formula	symmetry	theory	result
monoclinic Yb2Na4GeP4	Cc	DFT (r2SCAN)	resistivity × MFP, worst axis 253 ×10⁻¹⁶ Ω m²; spin polarization of the current 32 %
trigonal Zn3CuPt2	P-3m1	DFT (r2SCAN)	resistivity × MFP, worst axis 12.8 ×10⁻¹⁶ Ω m²
rhombohedral Pu2BrF4	R-3m	r2SCAN+U	resistivity × MFP, worst axis 454 ×10⁻¹⁶ Ω m²; spin polarization of the current 100 %
Ag6IrCl12	R-3	r2SCAN+rVV10	resistivity × MFP, worst axis 213 ×10⁻¹⁶ Ω m²
tetragonal Ga2Fe2ScC	P4/mmm	DFT (r2SCAN)	resistivity × MFP, worst axis 19.6 ×10⁻¹⁶ Ω m²
V4Zn	I4/mmm	DFT (r2SCAN)	resistivity × MFP, worst axis 26.2 ×10⁻¹⁶ Ω m²
tetragonal SnPt2LaSb	P4/nmm	DFT (r2SCAN)	resistivity × MFP, worst axis 22.7 ×10⁻¹⁶ Ω m²
orthorhombic Zn6Mg3Sr2	Cmmm	DFT (r2SCAN)	resistivity × MFP, worst axis 19.5 ×10⁻¹⁶ Ω m²
UMn4P2	P42/mnm	DFT (r2SCAN)	resistivity × MFP, worst axis 28.0 ×10⁻¹⁶ Ω m²
monoclinic Ga2Pt8Ni	C2/m	DFT (r2SCAN)	resistivity × MFP, worst axis 18.6 ×10⁻¹⁶ Ω m²; spin polarization of the current 13 %
La3Ni4Si4	Immm	DFT (r2SCAN)	resistivity × MFP, worst axis 23.9 ×10⁻¹⁶ Ω m²
monoclinic CrVC	P21/c	DFT (r2SCAN)	resistivity × MFP, worst axis 33.8 ×10⁻¹⁶ Ω m²